Task: estimate the DFT (r2SCAN) result for the 193Ir Mössbauer spectrum of ZrIr6Al5 [Cmmm].
Answer: mean isomer shift against Ir metal -0.16 mm/s